PBE+U predicts that NaMnSbO4 (P4_322) has a volume of 13 Å³ per atom.
r²SCAN gives cubic CaTiO3 (Pm-3m) (at 4 GPa) a lattice constant a of 3.833 Å, a density of 4.008 g/cm³, a mean distance to the nearest neighbour of 2.075 Å, a shortest distance from Ti to its first shell of neighbours of 1.917 Å, a longest distance from Ti to its first shell of neighbours of 1.917 Å and a change in volume of -1.956 %. In the lab, CaTiO3 (cubic perovskite, Pm-3m) at ambient pressure shows a = 3.85 Å (pseudocubic). In the lab, CaTiO3 (perovskite, Pnma) at ambient pressure shows a density of 4.03 g/cm³ (293 K).
PBE predicts that Ba2ZrTiO6 (P4mm) (+2% biaxial strain in the (001) plane, other dimensions held) has an electron effective mass of 0.69 electron masses.
PBE+D4 gives MgH4ZnO4 (P2/m) (+2.4% biaxial strain in the (100) plane, other dimensions held) an energy relative to the unstrained cell of 5.774 meV/atom and a mean in-plane stress, positive in tension of 4.444 GPa.
PBEsol predicts that MnTe (manganese telluride) (P6_3/mmc) (+2% biaxial strain in the (0001) plane, other dimensions held) has a mean distance to the nearest neighbour of 2.804 Å and a shortest distance from Mn to its first shell of neighbours of 2.804 Å.
PET-OMat-S (machine-learned potential) gives HfSnO4 (R-3m) a volume of 11 Å³ per atom.
SevenNet-l3i5 (machine-learned potential) predicts that ZrNbN2 (P4/mmm) (-1.2% biaxial strain in the (110) plane) has a volume of 11 Å³ per atom.
PBE gives CaPbSn2O6 (P4/mmm) an elastic constant C33 of 274.6 GPa, an elastic constant C44 of 70.10 GPa, a Poisson's ratio (Hill average) of 0.269, a longitudinal speed of sound in a polycrystal of 6.012 km/s, a transverse speed of sound in a polycrystal of 3.380 km/s and an elastic Debye temperature of 467.9 K.
SevenNet-0 (machine-learned potential) gives RuCoNi2Si8 (Cm) a lowest optical phonon at the zone centre (negative if imaginary) of 39.15 cm⁻¹.
PBEsol predicts that MnFe7 (Cmmm) (+1% biaxial strain in the (010) plane, other dimensions held) has a magnetic moment of 2.0 μB per atom.
Stillinger-Weber (force field) predicts that Cd4HgTe5 (Imm2) (+0.5% uniaxial strain along [100]) has a volume of 34 Å³ per atom.
LAK predicts that Pt6GaPb (P4/mmm) (+1.5% biaxial strain in the (100) plane) has a density of states within about 0.2 eV of the Fermi level of 0.496 states/eV per atom.